Calculated properties

PBEsol gives a neutral Sr vacancy (V_Sr) in SrZnSb₂ (I4/mmm) (40-atom cell, from the pure elements) (remark: doubtful) a formation energy of 3.2 eV.